Calculated properties

| Formula | Symmetry | System | Method | Result |
|---|---|---|---|---|
| orthorhombic Ir15Ga16 | Cmmm, no. 65 | (001) surface | r2SCAN | surface energy σ 1.33 J/m^2 |
| Hf2Ti3Sn4N3 | R3m | - | r2SCAN | ΔHf -0.99 eV per atom |
| rhombohedral La2BiS | R-3m, no. 166 | - | r²SCAN+rVV10 | bulk modulus B0 67 GPa |
| orthorhombic Sc2VO5 | Cmc2_1, no. 36 | - | r²SCAN+rVV10 | bulk modulus B0 172 GPa |
| triclinic SrLa15Ni8O32 | P1, no. 1 | (001) surface, on: anion | r²SCAN+U | anion-site hydrogen adsorption energy ΔE_ads -1.20 eV |
| NaLuW2O8 | I-4 | - | r2SCAN | net spin moment 0.00 μB per atom |
| ThNi2Ir3 | P6/mmm | (21-32) surface, no spin | r2SCAN | work function 4.31 eV |
| Li6AlTa24Se49 | Cm | - | r²SCAN+D4 | volume per atom 22.0 Å³/atom |